According to DFT (r2SCAN), AlB4N5 [Imm2, No. 44] has a cell length a of 2.657 Å, a b of 13.40 Å, a cell length c of 3.770 Å, a density ρ of 3.470 g cm⁻³ and an average nearest-neighbor distance ⟨dNN⟩ of 1.593 Å.

According to DFT (r2SCAN), K3NaNb4O12 [Im-3m, No. 229] ((111) plane strained biaxially by -1.2%) has a cell length a of 7.932 Å, a density ρ of 4.686 g cm⁻³, an average nearest-neighbor distance ⟨dNN⟩ of 2.142 Å, a min. Nb–1NN distance of 1.983 Å, a maximum first-shell bond length around niobium of 1.983 Å and an out-of-plane strain ε⊥ for the (111) orientation of 1.004 %.